Simulation summary

aqueous silicon–hydrogen bond oxidation in the SiH(GeH$_3$)$_2$–H cluster model of SiGe with H$_2$SO$_5$ as the oxidant, one-step oxidation by 1 molar preassociated etchant with 3 added explicit waters by PBE0-D3(BJ)/SMD//B3LYP-D4 (remark: this method missed its lab check; the change with temperature is unreliable; B3LYP-D4 and ωB97M-V disagree, so the saddle may be misplaced) -> log10 of the Eyring rate per bond in s⁻¹ (80 °C, 1 mol/L of preassociated etchant) -3.5, log10 of the Eyring rate per bond in s⁻¹ (130 °C, 1 mol/L of preassociated etchant) -2.5
amorphous In-Zn oxide (In:Zn = 1:3), Zn atom (neighbours O at 1.86, 1.89 and 1.94 Å; nearest metal Zn at 3.04 Å; 2.13 Å from the defect) at an O vacancy (charge +2; the missing O was bonded to 1 In and 3 Zn; nearest metals Zn at 2.1 Å, Zn at 2.1 Å, In at 2.5 Å, Zn at 2.8 Å and In at 3.3 Å) by LAK on r2SCAN geometries (remark: such values missed their lab check; a learned potential made the glass) -> quadrupole coupling C_Q of ⁶⁷Zn 53.1 MHz, field-gradient asymmetry η 0.38
amorphous Si2N2O with 1.7 NH2, 3.4 OH and 3.4 NH per nm², reaction NH2* + H2O → OH* + NH3 (surface group's replacement), simulation cell of area 1.18 nm² by transition-state theory on rev-vdW-DF2//r2SCAN+rVV10 (remark: not checked against measurements; its edge-sharing tetrahedra may be unusually reactive; one patch of a glass that a learned potential made) -> log10 of the rate of crossing the barrier in s⁻¹ (from the gas at 1 Torr, per free site, 100 °C) -2.8, log10 of the rate of crossing the barrier in s⁻¹ (from the gas at 1 Torr, per free site, 200 °C) -1.9, log10 of the rate of crossing the barrier in s⁻¹ (from the gas at 1 Torr, per free site, 300 °C) -1.3, log10 of the rate of crossing the barrier in s⁻¹ (from the gas at 1 Torr, per free site, 400 °C) -0.9, log10 of the rate constant of crossing the barrier in s⁻¹ (from the adsorbed state, 100 °C) -1.6, log10 of the rate constant of crossing the barrier in s⁻¹ (from the adsorbed state, 200 °C) 1.4
the sublimation Dy(C5H5)2Cl(s) → Dy(C5H5)2Cl(g), chain structure, space group P212121, 4 formula units per primitive cell by rev-vdW-DF2 (remark: this method missed its lab check on differences between like compounds; this functional's sublimation energies depend on the pseudopotentials) -> static sublimation energy (no vibrations) 180.6 kJ/mol, sublimation enthalpy at 298 K 174.0 kJ/mol
amorphous In-Zn oxide (In:Zn = 2:1), O atom (bonded to 4 In; 3.10 Å from the defect) at interstitial H (charge +1; as a hydroxyl; nearest metals In at 2.6 Å, In at 2.6 Å, In at 2.6 Å, In at 2.7 Å and Zn at 2.8 Å) by DFT (r2SCAN) (remark: not checked against measurements; a learned potential made the glass; includes a lasting rearrangement of the glass; without the cell's charged background, about 0.2 eV higher per unit of positive charge; with the core hole its sign may differ) -> initial-state O 1s binding-energy shift (relative to its element's mean in the defect-free film) 0.37 eV, initial-state O 1s binding-energy shift (relative to the same atom without the defect) -0.15 eV
low-k OSG Si-O scission by 2 HF (aqueous, cluster model Si(CH$_3$)$_2$(OH)-OSi(OH)$_3$), 3 extra explicit H2O, [preassociated etchant] = 1 M, associative mechanism by r2SCAN-D4/SMD//B3LYP-D4 (remark: this method missed its lab check) -> Gibbs energy of the reactant complex relative to the separated reactants (25 °C) 3.9 kJ/mol, Gibbs energy of the first transition state relative to the separated reactants (Si-F forms, 25 °C) 63.6 kJ/mol, Gibbs energy of the intermediate relative to the separated reactants (adduct, 25 °C) 44.8 kJ/mol, Gibbs energy of the second transition state relative to the separated reactants (Si-O breaks and 2 H transfers, 25 °C) 55.9 kJ/mol, Gibbs energy of the product complex relative to the separated reactants (25 °C) 3.7 kJ/mol
cation–anion codoped Pca2₁ ZrO$_2$ (Gd on 12.5% of cation sites, F on 6.25% of anion sites), 0 GPa, one Zr$_{28}$Gd$_4$O$_{60}$F$_4$ quasirandom supercell, spatially uniform +P to −P switching, cross-plane oxygen motion through Pbcm by DFT (r2SCAN) (remark: the same calculation in r2SCAN+rVV10 missed its lab check; real films switch at far lower fields) -> intrinsic coercive field from the path's steepest slope (forward) 14.1 MV/cm, intrinsic coercive field from the path's steepest slope (backward) 14.1 MV/cm
tungsten silicide (I4/mmm), Fe$_\text{W}$ defect by DFT (r2SCAN) -> Bader charge of Fe 0.13 e, magnetic moment of Fe 1.88 μB, relaxation volume -3.1 Å³, shortest Fe-Si distance 2.57 Å, shortest Fe-W distance 3.22 Å
aqueous oxidation of the Si-P bond of SiH2(OH)-PH2 (a cluster model of phosphorus-doped silicon) by H2O2 with HF, +3 explicit H2O, [etchant] = 1 mol/L, preassociated, alternative to the lowest path, stepwise oxidation by r2SCAN-D4/SMD//B3LYP-D4 (remark: this method missed its lab check) -> Gibbs energy barrier at 25 °C (largest rise from the reactants or any minimum reached first) 60.9 kJ/mol
TiAl3 (I4/mmm), He migration by the interstitial mechanism by DFT (r2SCAN) (remark: not checked against measurements) -> migration barrier for diffusion within the (001) plane (without zero-point energy) 0.73 eV, migration barrier for diffusion within the (001) plane (with zero-point energy) 0.68 eV
HCO adsorbed on Mo(321) in the presence of 1.2 preadsorbed ethylbenzene molecules per nm², 1.67 nm² cell, PhEt: ethylbenzene by r2SCAN+rVV10//rev-vdW-DF2 (remark: the same calculation in rev-vdW-DF2 missed its lab check on clean surfaces) -> formation energy (against CH4(g), H2O(g) and H2(g)) 0.24 eV
amorphous oxide with a metal composition of In:Ga:Zn = 2:1:3, O atom (bonded to 1 In and 3 Zn; 3.71 Å from the defect) at interstitial H (charge -1; as H on metal; nearest metals Zn at 1.9 Å, In at 1.9 Å, Zn at 2.1 Å, Zn at 2.2 Å and In at 3.4 Å) by DFT (r2SCAN) (remark: such values missed their lab check; a learned potential made the glass; usually not the lowest form at this charge; includes a lasting rearrangement of the glass; the sign means little, as η is near 1) -> quadrupole coupling C_Q of ¹⁷O 1.73 MHz, field-gradient asymmetry η 0.99
diamond(100)-(2×1), with one H on each dimer atom, after replacing 1.0 H per nm² by F, cell area 1.01 nm² by r2SCAN+rVV10 (remark: this method missed its lab check on level shifts) -> shift of the vacuum level from the unmodified surface (against the potential deep in the slab) 0.30 eV
Ru(0001) slab with H adatoms in threefold fcc sites at full monolayer coverage, C atom (bonded to 2 H, N and C) of intact adsorbed (3-aminopropyl)triethoxysilane, θ = 0.63 nm⁻² by RPBE ΔSCF on r2SCAN+rVV10 geometries (remark: not checked against measurements; at best metastable, as a reacted form is lower) -> core-level C 1s binding-energy shift (relative to C bonded to 2 H, N and C in gaseous APTES, after adding the adsorbate-free surface's work function) -0.46 eV
clean W(110), one impact of a neutral 75 eV Ar atom, normal incidence, aimed 0.1 Å from the center of the widest gap in the top layer, impact parameters 1.57 and 1.73 Å to two top-layer W atoms, slab temperature 0 K, depth measured from the topmost host atom (negative above it) by r2SCAN molecular dynamics (remark: one trajectory, not a mean) -> gain in potential energy (at 22.2 fs) 27.44 eV, gain in potential energy (at 26.7 fs) 27.27 eV, gain in potential energy (at 31.5 fs) 51.53 eV, gain in potential energy (at 74.8 fs) 33.08 eV, gain in potential energy (at 183.5 fs) 43.64 eV, gain in potential energy (at 248.4 fs) 37.65 eV
amorphous Ga-Zn mixed oxide with a molar Ga-to-Zn ratio of 5:1, O atom (bonded to 2 Ga; to 2 Ga and 1 Zn without the defect; 3.84 Å from the defect) at interstitial H (charge -1; as a hydroxyl; nearest metals Ga at 2.3 Å, Ga at 2.4 Å, Ga at 2.6 Å, Ga at 2.7 Å and Zn at 3.1 Å) by DFT (r2SCAN) (remark: not checked against measurements; a learned potential made the glass; metals trap two of the electrons; without the cell's charged background, about 0.2 eV higher per unit of positive charge; with the core hole its sign may differ) -> initial-state O 1s binding-energy shift (relative to its element's mean in the defect-free film) -0.54 eV, initial-state O 1s binding-energy shift (relative to the same atom without the defect) -0.09 eV
Sn on Ga's site with added F near the interface of amorphous HfO2 on amorphous InGaZnO4, 1.1 Å into the amorphous InGaZnO4 from interface 1 by hybrid DFT (HSE06) (remark: one site in one model; shallow levels aren't counted; the passivant doesn't stay bonded at the defect; includes a wider rearrangement of the stack) -> stable charge with the Fermi level at the VBM of amorphous InGaZnO4 2 e, stable charge with the Fermi level at the CBM of amorphous InGaZnO4 0.00 e
reaction Al(C2H5)3* → Al(C2H5)2* + C2H5* on Al-terminated γ-TiAl(110) precovered with 17.5 F per nm², A = 1.37 nm² by harmonic transition-state theory on RPBE//rev-vdW-DF2 (remark: the layer has a lower arrangement that the search missed; the barrier may be too high, as the path starts above the reactants' lowest state; the surface itself rearranges; the search may have missed a lower arrangement of the layer; may include a further rebuilding of the surface; any barrier to entering the layer is left out; may be too fast, as any rise to the separated fragments isn't counted) -> log10 of the reaction probability per collision from the gas (300 °C, if the layer doesn't block it) -14.2
elemental silicon, Ni$_\text{i}$-Ga$_\text{Si}$, total magnetization (μB): 1 for q = 0, 0 for q = -1 by DFT (r2SCAN) (remark: this method missed its lab check) -> transition level above valence band (0/-1) 0.37 eV, transition level below conduction band (0/-1) 0.41 eV
Al(CH$_3$)$_2$ coadsorbed with a pre-existing acetylacetonate adlayer (2.4 acac per nm²) on an Al/Ni-terminated NiAl(110) slab, 1.64 nm² cell, acac: acetylacetonate by r2SCAN+rVV10//rev-vdW-DF2 (remark: the same calculation in rev-vdW-DF2 missed its lab check on clean surfaces) -> formation energy (against Al(s), CH4(g) and H2(g)) 0.02 eV
NH$_2$/NH-terminated β-Si$_3$N$_4$(0001) (6.0 NH$_2$ nm⁻², 6.0 NH nm⁻²), band of the torsion of NH2 bonded to Hf (2 modes per cell) at the reacting site after the step N-H* + N-Hf(NH2)3* → (N)2Hf(NH2)2* + NH3 (earlier: HfCl4 binds at N-H and loses Cl as HCl, then NH3 replaces the grafted group's Cl with NH2, releasing HCl (three times)), simulation cell of 1.5 nm² by r2SCAN+rVV10 (remark: such values missed their lab check in r2SCAN+rVV10; the product may have lower forms; less sure, as it couples to atoms that were held) -> harmonic wavenumber (intensity-weighted mean) 415 cm-1, harmonic wavenumber with D in place of H 296 cm-1
additional silver atom in an amorphous SiBCN matrix containing 8% hydrogen, charge: +1, configurational average over supercells by HSE06 on r2SCAN geometries (remark: not checked against measurements; the glass is a bond-switching model; the guest binds to a flaw of the glass in some cells; the glass settles at the lowest site, which raises the barrier) -> barrier to migrate 10 Å from its lowest site 1.46 eV
niobium trialuminide (I4/mmm), Si$_\text{Al}$ defect, energetically preferred site among the inequivalent ones by DFT (r2SCAN) (remark: not checked against measurements) -> solution energy (against bulk Si and bulk Al) 0.26 eV
BCl3 adsorbed on GaAs(110), with one OH on each top Ga and one H on each top As, coverage 0.74 per nm², reacted: split into BOHCl2 (with OH from the surface, unbound) and Cl (on Ga), 1 B-Cl bond opened by ωB97M-V//r2SCAN+rVV10 (remark: not checked against measurements; the surface is metastable, as it has a lower form; other products may be lower) -> reactive adsorption energy from the gas (negative if exothermic) -2.32 eV